Computed values

1. a-Al2O3 between ruthenium (0001) contacts, model's only Ru atom bonded to nine Ru and two Al in the electrode in a stack: PBEsol on r²SCAN geometries (remark: atoms' shifts narrowly missed their lab check; one small model of the interface; the stack has a lower, rebuilt form) initial-state core-level binding-energy shift (CLS) of Ru 3d relative to the mean for the electrode's interior sites -0.33 eV